First-principles data

Task: estimate the r2SCAN + Landauer transport result for the Σ7 (0001) twist grain boundary in hcp Re (remark: this method missed its lab check; may not be converged).
Answer: Sharvin-corrected specific resistance 0.581 fΩ m², mean electron reflection probability 46.8 % and Landauer–Büttiker conductance per unit area 0.8049 ×10¹⁵ S/m²

Task: estimate the r2SCAN+rVV10//rev-vdW-DF2 result for SiFCH3 adsorbed on Mo(110) (remark: the same calculation in rev-vdW-DF2 missed its lab check).
Answer: energy of formation from CH4(g), SiH4(g), HF(g) and H2(g) -2.27 eV

Task: estimate the DD-RSH-CAM result for Si on Mo's site in 2H-MoTe2 (space group P63/mmc).
Answer: E(+/0) - E_VBM 0.29 eV, E_CBM - E(+/0) 0.85 eV, E(0/-) - E_VBM 0.59 eV and E_CBM - E(0/-) 0.55 eV

Q: What does LAK on r2SCAN geometries give for an O atom (bonded to 2 Ga and 1 Zn at 1.84 to 1.92 Å) in a-InGaZnO4 at a low density of 5.24 g/cm³ (defect-free, quenched sample 6) (remark: such values missed their lab check; a learned potential made the glass)?
A: The ¹⁷O quadrupolar coupling constant C_Q is 4.04 MHz.

Q: What does rev-vdW-DF2 give for B in-diffusion at Si-terminated C54 TiSi2(111) (axes a < b < c, 1.5 B atoms/nm², from its most stable site on the surface to that up to 2.15 Å deep) (remark: not checked against measurements; the clean surface is partly reconstructed)?
A: The overall activation energy (no ZPE) is 0.86 eV, the zero-point energy (ZPE) contribution to the activation barrier is -0.03 eV and the pre-exponential factor at 300 °C is 7.7e+12 s⁻¹.

Q: What does r2SCAN+rVV10 give for the reaction O-SiMe3* + H2O2 → O-SiMe2(OMe)* + H2O (oxidant's insertion; following O-H* + SiMe3(NMe2) → O-SiMe3* + HNMe2; the grafted Si is bonded to one O of the surface) on hydroxylated α-cristobalite SiO2(101) with 4.9 single silanols per nm² (1.63 nm² cell) (remark: not checked against measurements)?
A: The ΔE‡ (from the adsorbed state) is 1.28 eV, the apparent barrier referenced to separated reactants is 0.53 eV and the barrier for the back reaction of the adsorbed products is 4.85 eV.

Task: estimate the HSE06 on r2SCAN geometries result for an additional copper atom in the amorphous Zr2Al2O7 matrix (mean over cells' lowest sites) (remark: not checked against measurements; a learned potential made the glass).
Answer: E(2+/+) - E_VBM 2.62 eV

Task: estimate the r2SCAN+rVV10//rev-vdW-DF2 result for the CH3N(CH2)CH2CN(CH3)CH3 + O → CH3N(CH)CH2CN(CH3)CH3 + OH reaction with all species adsorbed on Ni(111) (remark: the same calculation in rev-vdW-DF2 missed its lab check).
Answer: E_act vs. separately adsorbed reactants 1.28 eV

Task: estimate the PBE0-D3(BJ)/SMD//B3LYP-D4 result for the reaction of H3O⁺(aq) with the SiO2 model cluster Si(OH)3-OSiH3 that hydrolyzes the Si–O bond (3 further explicit waters, etchant at 1 mol/L, associative path) (remark: this method missed its lab check; probably too high, as the hydronium must stay beside the bond).
Answer: complexation free energy at 25 °C (reactant complex minus separated reactants) 19.8 kJ/mol, Gibbs free energy of the first transition state (Si-O bond formation and H transfer) relative to the separated reactants at 25 °C 86.2 kJ/mol, free energy of the adduct intermediate relative to the isolated reactants at 25 °C 84.7 kJ/mol, G_rel of transition state 2 (H transfer and Si–O bond rupture, 25 °C, zero at the isolated reactants) 83.5 kJ/mol and product-complex free energy at 25 °C, referenced to the free reactants 40.2 kJ/mol

Q: What does binary-encounter-Bethe (BEB) theory on Hartree-Fock orbitals with an ωB97M-V threshold give for gaseous RuFCl (name: chlorofluororuthenium) (remark: not checked against measurements; Hartree-Fock's electronic state may differ from DFT's)?
A: The k_ion (Maxwellian electrons, k_BT = 2 eV) is 1.2e-16 m³/s, the k_ion (Maxwellian electrons, k_BT = 3 eV) is 1.2e-15 m³/s, the k_ion (Maxwellian electrons, k_BT = 5 eV) is 9e-15 m³/s and the k_ion (Maxwellian electrons, k_BT = 10 eV) is 5.2e-14 m³/s.

Q: What does r2SCAN ΔSCF on r2SCAN+rVV10 geometries give for a Cl atom (in Cl3MoO; bonded to Mo) of reacted MoOCl4 (split into Cl3MoO (on Ni and Si) and Cl (on Si)) on clean NiSi(010) surface (indexed in Pnma with b as the shortest axis) (coverage 0.89 per nm²) (remark: not checked against measurements; the thin slab distorts; the surface is metastable, as it has a lower form; other products may be lower)?
A: The Cl 2p3/2 BE shift (after adding the work function of the surface without adsorbates, reference: Cl attached to Mo in MoOCl4 vapor) is -3.09 eV, the Cl 2p3/2 binding-energy shift excluding final-state relaxation, relative to Cl bound to Mo in gaseous MoOCl4 and aligned to the vacuum level by adding the adsorbate-free work function is -0.87 eV and the core-hole screening part of the Cl 2p3/2 CLS relative to Cl bonded to Mo in an isolated MoOCl4 molecule, with the pre-adsorption surface work function added to the binding energy is -2.22 eV.

Task: estimate the HSE06 on r2SCAN geometries (VASP) result for substitutional Sb solute on the Si site at a coherent (111) twin boundary in Si (space group Fd-3m, No. 227) (charge 0, with its carrier, as in a heavily doped crystal, relative to its site in the bulk) (remark: not checked against measurements; the cell has little or no gap).
Answer: E_site at d = 1.2 Å from the fault center (hexagonal layer) -0.043 eV and relative energy of the site with local cubic stacking at a distance of 2.0 Å from the middle of the fault -0.025 eV

Q: What does LC-ωPBE-D3(BJ)/SMD//B3LYP-D4 with no outer waters give for the aqueous conversion of [Cu(C2H4N4)(OH)(H2O)3]⁺ (square pyramidal, doublet, ligand bound by 1 ring N, protonated at ring N) to [Cu(C2H4N4)(OH)(H2O)2]⁺ (square planar, doublet, ligand bound by 1 ring N, protonated at ring N) (balanced by liquid water; ligand, in any protonation state: 3-amino-1,2,4-triazole) (remark: not checked against measurements)?
A: The standard free energy change ΔG° at 25 °C is -2.4 kJ/mol.

Task: estimate the r2SCAN+rVV10 result for Al_6 on graphene (unreacted with the surface) (remark: this method missed its lab check; the program warned about an electronic state).
Answer: energy of the heaped or upright form less the flat-lying form -0.79 eV

Task: estimate the HSE06 result for a Ni interstitial defect in wurtzite AlN (in the lowest form on its migration path) (remark: not checked against measurements).
Answer: relaxation volume in charge state 0 10.4 Å3

Task: estimate the ωB97X-D3(BJ) result for the reactant complex of the gas-phase reaction HfI4 + SiF(OSiH3)3 → HfFI3 + SiI(OSiH3)3 (singlet; second reactant: a molecular model of a fluoride; surface modeled: silica).
Answer: r(Hf–I) of the scissile bond 2.73 Å, Mayer bond order for the hafnium–iodine bond that undergoes cleavage in the reaction 1.09, r(Si–F) of the scissile bond 1.62 Å, Mayer bond order for the silicon–fluorine bond that undergoes cleavage in the reaction 1.00, r(Hf–F) for the bond made in the reaction 2.48 Å and MBO of the Hf–F bond that forms in the reaction 0.16

Task: estimate the PBEsol on r2SCAN+rVV10 geometries result for a free-standing (-111) film of 6 cation layers cut from monoclinic (P21/c) ZrO2 (bare, doped with 2 La for Zr and 1 O vacancy per 44 Å² cell, dopants in the second cation layer) (remark: not checked against measurements).
Answer: reaction energy for La doping that consumes hexagonal La2O3 and yields monoclinic ZrO2 0.558 eV per La and vacuum-level step change ΔΔE_vac (doped minus undoped, dopant side minus opposite side) -0.66 eV

Q: What does HSE06 + Boltzmann transport with a constant mean free path give for Tl (space group Fm-3m, No. 225) (r2SCAN structure) (remark: the same calculation in r2SCAN missed its lab check; the lattice has imaginary phonons at 295 K in one or more functionals)?
A: The ordinary low-field Hall coefficient R_H at 295 K (negative for electrons) is 1.02 ×10⁻¹⁰ m³/C.

Q: What does HSE06 give for a W substitutional on Hf in ordered Hf0.5Zr0.5O2 (space group Pc, No. 7) (net spin 3 μB at charge -1 and 2 μB at charge -2) (remark: one charge is never the lowest (negative U); such energies were too low in their lab check)?
A: The vertical photoionisation energy for electron release from charge state -2 is 1.78 eV.

Q: What does DD-RSH-CAM give for interstitial Mn in monoclinic HfO2 (space group P21/c) (remark: a lower state may be missing; less sure for a partly filled d or f shell; this method missed its lab check)?
A: The E(3+/2+) - E_VBM is 3.28 eV, the E_CBM - E(3+/2+) is 3.51 eV, the E(2+/+) - E_VBM is 4.48 eV and the E_CBM - E(2+/+) is 2.30 eV.

Q: What does PBE0-D3(BJ)/SMD//B3LYP-D4 give for H3PO4-assisted hydrolysis of the Si–O bond in Si(OH)3-OGa(OH)2(H2O) (gallium silicate cluster model) in aqueous solution (3 further explicit waters, etchant at 1 mol/L, associative path) (remark: this method missed its lab check; includes the metal's uptake of water; the metal may hold too few waters; forms with a further bridge, which can be much lower, were left out)?
A: The fourth transition-state free energy with respect to infinitely separated reactants (silicon–oxygen bond cleavage, 25 °C) is 48.6 kJ/mol and the product-complex free energy at 25 °C, referenced to the free reactants is -15.3 kJ/mol.

Task: estimate the rev-vdW-DF2 result for the reaction Al(iPr-amd)(C2H5)2* → Al(iPr-amd)(C2H5)* + C2H5* on Al-terminated θ-CuAl2(001) (iPr-amd: N,N'-diisopropylacetamidinate) (remark: this method puts whole depositions too far uphill).
Answer: reaction energy at infinite separation of the adsorbed species -0.60 eV

Q: What does ωB97X-D3(BJ) give for gaseous BMe(OH2) (name: aqua(methyl)boron)?
A: The ZPVE is 1.607 eV, the lowest vibrational frequency in the harmonic approximation is 46 1/cm and the harmonic wavenumber of the highest-frequency mode is 3911 1/cm.

Task: estimate the PBE0-D3(BJ)/SMD//B3LYP-D4 result for HF-mediated Si–Ge bond scission in the SiGe model cluster Si(GeH3)(OH)2-GeH3 in water (3 further explicit waters, etchant at 1 mol/L, associative path) (remark: this method missed its lab check).
Answer: complexation free energy at 25 °C (reactant complex minus separated reactants) 16.3 kJ/mol, relative Gibbs free energy of TS1 (Si-F bond forming and 2 H transfers, 25 °C, separated reactants set to zero) 54.4 kJ/mol, ΔG(INT1, adduct) at 25 °C relative to separated reactants 46.4 kJ/mol, Gibbs free energy of the second intermediate (bond cleaved, new group on the central atom) relative to the separated reactants at 25 °C 39.2 kJ/mol and product-complex free energy at 25 °C, referenced to the free reactants -81.9 kJ/mol